Q: What does r²SCAN+D3(BJ) give for monoclinic InAsS (C2/m)?
A: The mean distance from the As site to its 3 nearest neighbours is 2.557 Å.